Simulation summary

Mn₅Fe₅Si₆ (space group Amm2, No. 38) / r2SCAN / closest Fe–Si contact distance 2.34 Å / closest Mn–Mn contact distance 2.38 Å / closest Mn–Si contact distance 2.39 Å